Simulation summary

compound  case  functional  remark  ⁷⁵As isotropic hyperfine coupling constant a_iso [MHz]  ⁷⁵As anisotropic HFCC (A∥ − A_iso)/2 [MHz]
gallium monoarsenide  antisite As on the Ga sublattice (As_Ga), charge +1, spin 1/2, about Td symmetry, nucleus: As with 4 As at 2.53 to 2.54 Å, part of the defect, 2.53 Å from the atom with the most spin  PBEsol on HSE06 geometries  the isotropic part lacks core polarization; in a test radical the isotropic part was over 25% off the all-electron value  2382  0.00